DFT results

According to r2SCAN, the (11-20) surface of ZnMnS2 (P3m1) (ending in ZnMnS2 over ZnMnS2) has a γ$_{surf}$ of 0.57 J/m². At the r²SCAN+rVV10 level, the (10-1) surface of Sn5Te6 (C2/m) (ending in Sn5Te6 over Sn5Te6) shows a γ$_{surf}$ of 0.31 J/m². According to r2SCAN, the (001) face of orthorhombic TaPd$_{2}$ (Immm, no. 71) (outermost layer Pd, subsurface Ta) has a γ$_{surf}$ of 2.15 J/m². At the r2SCAN level, the (100) face of cubic TiMnIrGe (F$\bar{4}$3m, no. 216) (outermost layer a half-occupied layer of MnIr, subsurface TiGe) shows a γ$_{surf}$ of 2.83 J/m². At the r2SCAN level, the (110) surface of Mg2GeO4 (Fd-3m) (ending in half a plane of MgO2 over MgGeO2) shows a γ$_{surf}$ of 2.15 J/m². At the r²SCAN+U level, the (011) surface of Ce2NCl3 (Ibam) (ending in Ce over Cl) shows a γ$_{surf}$ of 0.54 J/m². According to r2SCAN, the (110) face of antiperovskite Yb$_{3}$SnO (outermost layer a half-occupied layer of YbSnO, subsurface 2 Yb) has a γ$_{surf}$ of 1.24 J/m². According to r2SCAN, the (111) face of cubic PrCd (Pm$\bar{3}$m, no. 221) (outermost layer a half-occupied layer of Cd, subsurface Pr) has a γ$_{surf}$ of 0.98 J/m². At the r²SCAN+rVV10 level, the (110) face of B1 terbium antimonide (outermost layer TbSb, subsurface TbSb) shows a γ$_{surf}$ of 1.34 J/m². According to r2SCAN, the (110) face of cubic Mn$_{2}$Al$_{3}$ (P4$_{1}$32, no. 213) (outermost layer a half-occupied layer of Al, subsurface Al) has a γ$_{surf}$ of 1.49 J/m². According to r2SCAN, the (001) face of monoclinic Cu$_{2}$ZnSiSe$_{2}$S$_{2}$ (C2, no. 5) (outermost layer a half-occupied layer of Zn, subsurface Se) has a γ$_{surf}$ of 0.60 J/m². At the r2SCAN level, the (10$\bar{1}$) face of rankinite (tricalcium disilicate) (outermost layer O, subsurface O, Ca and SiO) shows a γ$_{surf}$ of 0.96 J/m². According to r2SCAN, the (01$\bar{1}$8) face of rhombohedral Hf$_{3}$MoC$_{4}$ (R$\bar{3}$m, no. 166) (outermost layer Hf$_{3}$MoC$_{4}$, subsurface Hf$_{3}$MoC$_{4}$) has a γ$_{surf}$ of 1.60 J/m². According to r2SCAN, the (100) face of orthorhombic EuCu (Pnma, no. 62) (outermost layer Eu, subsurface Cu) has a γ$_{surf}$ of 0.84 J/m². At the r²SCAN+rVV10 level, the (111) face of rock salt lanthanum arsenide (Fm$\bar{3}$m, no. 225) (outermost layer a half-occupied layer of As, subsurface La) shows a γ$_{surf}$ of 1.67 J/m². At the r²SCAN+rVV10 level, the (001) face of tetragonal tin tetrafluoride (SnF$_{4}$) (I4/mmm, no. 139) (outermost layer a half-occupied layer of F, subsurface SnF$_{2}$) shows a γ$_{surf}$ of 0.29 J/m².